Simulation summary

At the r2SCAN+rVV10 level, a surface Cu atom (bonded to 8 Cu, and to C and In of the adsorbate; 0.2 Å above the adsorbate-free surface's top heavy atom; one of 2 alike) beside reacted InMe3 (split into CH3In (on Cu) and 2 × CH3 (on Cu)) on clean Cu(100) (adsorption density 0.99 nm⁻²) (remark: other products may be lower) shows a Cu-Cu bond length (min) of 2.43 angstrom, an upper end of the Cu–Cu bond-length range of 2.65 angstrom, a distance from surface Cu to the bonded C atom of the adsorbate of 2.09 angstrom and a distance from surface Cu to the bonded In atom of the adsorbate of 2.83 angstrom.